HSE06 gives the zirconium-chlorine pair (Zr_{Al}–Cl_{O}) in α-Al2O3 in #167 (remark: Cl_O–Zr_Al(-1) has rearranged away from the named sites; the host may rearrange around Cl_O–Zr_Al(-1)) an association energy ((Cl_{O}–Zr_{Al})[-1] from Cl_{O}[+1] + Zr_{Al}[-1] + e⁻, energy released on pairing) of 1.82 eV. r²SCAN gives the carbon-sulfur pair (C_{i}–S_{Si}) in diamond cubic Si (remark: S_Si–C_i(0) can rearrange into a lower defect; S_Si–C_i(0) has rearranged away from the named sites; S_Si–C_i can rearrange into a lower defect) an association energy ((S_{Si}–C_{i})[0] from S_{Si}[0] + C_{i}[0], energy released on pairing) of 2.46 eV.